Calculated properties

| Compound | Symmetry | Functional | Remark | Result |
|---|---|---|---|---|
| Lu-Pd-In compound Lu4Pd5In | P4/mmm | SevenNet-l3i5 (machine-learned potential) | without LO-TO splitting | highest zone-center phonon 133 cm-1 |
| Na2TaVS4 (sodium tantalum vanadium sulfide) | P-6 | GGA-PBEsol | - | hole mass (harmonic mean over directions) 1.135 m_e; energy relative to the P-6m2 order -1.487 meV/atom |